DFT-PBEsol predicts that CoNiCuAl (space group P4mm) (fixed IrNiCuAl cell) (remark: doubtful) has a ⟨v_F⟩ of 2.374 10⁵ m/s.

DFT-PBE gives GePb3 (space group P-4m2) (at 3 GPa) (remark: doubtful) a ⟨v_F⟩ of 5.971 10⁵ m/s.